Simulation summary

Boltzmann equation in r2SCAN run on Bi3ScO6 in R-3 finished: mean width of the phonons, as a share of their frequency, at 300 K by the Boltzmann equation in r2SCAN = 13.24 %
Boltzmann equation in the hybrid HSE06 run on Y2Be2GeO7 in P-421m finished: share of the lattice thermal conductivity that is tunnelling between modes at 300 K by the Boltzmann equation in HSE06 = 11.97 %, mean width of the phonons, as a share of their frequency, in HSE06 at 300 K = 2.4 %, mean lattice thermal conductivity at 300 K by the Boltzmann equation in HSE06 = 4.69 W/(m K)
DD-RSH-CAM with spin-orbit coupling run on ordered Zr0.5Ti0.5O2 in P21212 finished: calculated excess of the least direct gap over the band gap by DD-RSH-CAM = 0.00 eV
r2SCAN meta-GGA run on LiPd7 in Fm-3m finished: density = 10.70 g/cm³, energy above competing phases = -18 meV/atom, cohesive energy = 3.95 eV/atom, states at Fermi level = 1.12 per eV per atom
a calculation of effective masses (r2SCAN on HSE06+D3's structure, without spin-orbit coupling) run on Ga2Se5 in C2/c finished: density-of-states mass of the electrons = 1.02 mₑ, density-of-states mass of the holes = 1.89 mₑ, mean hole mass = 1.03 mₑ, electrons' least distance to the next band, among the states near their edge = 0.00 eV, electron mass in the lightest direction = 0.35 mₑ, electron mass in the heaviest direction = 3.23 mₑ
r2SCAN meta-GGA run on Ca2Pt3Al9(100) surface in Cmcm finished: work function = 3.86 eV
r2SCAN0, of the electrons alone, at long wavelengths run on Ca2GeO4 in Cmc21 finished: birefringence = 0.067, refractive index = 1.847
r2SCAN meta-GGA run on Ag3GeS4 in I-42m finished: density = 4.87 g/cm³, energy above competing phases = 32 meV/atom, cohesive energy = 3.26 eV/atom, states at Fermi level = 0.95 per eV per atom
the bands' velocities (r2SCAN, with PBEsol's spin-orbit correction) run on ScTiNi2Sn2 in R3m finished: plasma energy in r2SCAN, with any correction for spin-orbit coupling = 2.55 eV
Meep, on r2SCAN run on YIrGe in Pnma finished: contrast of the mask's dense lines = 96.7 %, mask's difference in best focus between two pitches = 5.9 nm
r2SCAN meta-GGA run on MnFeGa2(213) surface in I4/mmm finished: work function = 4.36 eV
r2SCAN meta-GGA run on alpha-dicobalt silicide finished: formation energy = -0.32 eV/atom; vs expt.: formation enthalpy = -27.6 kcal/mol (298 K, listed as formation energy)
r2SCAN meta-GGA run on CsLuCdTe3 in Cmcm finished: lattice thermal conductivity in its best direction at 300 K by the Boltzmann equation in r2SCAN = 1.32 W/(m K), rise in the lattice thermal conductivity in r2SCAN at 300 K with one isotope of each element = 0.57 %
r2SCAN meta-GGA run on NiTeO4 in P2/c finished: calculated band gap = 1.05 eV
r2SCAN, with independent particles run on Hg3Pb4 in I4/mmm finished: film's extinction coefficient k at 365 nm = 3.32, film's refractive index n at 365 nm = 1.01
r2SCAN meta-GGA run on MnSc2O4 in Fd-3m finished: free path beyond which half of the heat is carried at 300 K by the Boltzmann equation in r2SCAN = 111.0 nm, share of the heat-carrying phonons' scattering that is by four-phonon collisions at 300 K by the Boltzmann equation in r2SCAN = 4.0 %
HSE06 hybrid DFT run on In2TiO5 in Pnma finished: calculated least direct gap = 3.71 eV
derived from AMSET without the carriers' screening of phonons (r2SCAN's bands fitted to HSE06's, with spin-orbit coupling), and from the phonons' Boltzmann equation (r2SCAN+rVV10) run on Ga2TeSe2 in I41md finished: peak figure of merit with holes at 600 K for the lattice scaled from 300 K = 0.132
r2SCAN meta-GGA run on α-quartz silica finished: formation energy = -3.02 eV/atom; vs expt.: formation enthalpy = -910.94 kJ/mol (alpha quartz)
r2SCAN meta-GGA run on cementite (iron carbide), (101) surface plane finished: surface energy = 2.30 J/m2
r2SCAN+rVV10 run on La3ZrSb5(11-20) surface in P63/mcm finished: surface energy = 0.90 J/m2
r2SCAN meta-GGA run on AgAlTeS in I212121 finished: calculated least direct gap = 1.69 eV
rev-vdW-DF2 run on Pd2AuTe6 in C2/m finished: volume = 25.2 Å³/atom
r2SCAN meta-GGA run on MgSn2O3 in Pnma finished: net magnetic moment = 0.00 μB/atom